{"formula": "Mo-substitutional La in freestanding ML 2H-MoTe2", "xc": "HSE06", "remark": "such sites, shapes and spins missed their lab check", "minimum La–Te distance for defect charge +1 [Å]": 3.05, "q_Bader(La), charge state +1 [e]": 1.49, "minimum La–Te distance for defect charge 0 [Å]": 3.05, "q_Bader(La), charge state 0 [e]": 1.48, "minimum La–Te distance for defect charge -1 [Å]": 3.04, "q_Bader(La), charge state -1 [e]": 1.47}